* rhombohedral TiBaP2 [R-3m], fixed BaHfP2 cell: PBEsol elastic constant C13 36.75 GPa, elastic constant C33 117.9 GPa, elastic constant C44 44.42 GPa, Poisson's ratio (Hill average) 0.239, longitudinal speed of sound in a polycrystal 4.825 km/s, transverse speed of sound in a polycrystal 2.825 km/s
* hexagonal HgKRbSb [P63mc]: r2SCAN volume 39 Å³ per atom
* orthorhombic RuCo2IrSi4 [Pmmm], at 15 GPa: PBEsol volume 11 Å³ per atom
* tetragonal ZnCd6MgS8 [P-42m], at 1 GPa: evGW0@r²SCAN theoretical band gap 2.7 eV
* monoclinic ZrLi2Na2S2O2 [C2/m]: HSE06 theoretical smallest direct gap 2.882 eV
* LiVRuSi [F-43m]: r2SCAN volume 12 Å³ per atom
* orthorhombic Cu4ScGd [Pnnm]: SevenNet-l3i5 (machine-learned potential) formation energy -0.2 eV per atom
* tetragonal In8P2As4BiSb [I-42m]: PET-OMat-S (machine-learned potential) elastic constant C44 29.49 GPa, Poisson's ratio (Hill average) 0.288, longitudinal speed of sound in a polycrystal 3.706 km/s, transverse speed of sound in a polycrystal 2.021 km/s, elastic Debye temperature 214.0 K
* orthorhombic Ni3Co3FeMn [Cccm], (001) in-plane biaxial strain of -2%: HSE06 density of states within about 0.4 eV of the Fermi level 0.235 states/eV per atom, spin polarisation near the Fermi level -20.12 %, largest spin moment on one atom 3.801 μB
* tetragonal Ni4CoY2Si3 [P-4m2], at 2 GPa: PBEsol magnetic moment 0.2 μB per atom
* tetragonal CuPt12Fe3 [P4/mmm]: PBEsol+DMFT (remark: not the ground state) theoretical band gap 0.0 eV
* monoclinic Pb3Ca2O8 [C2/m]: SevenNet-l3i5 (machine-learned potential) bulk modulus 85 GPa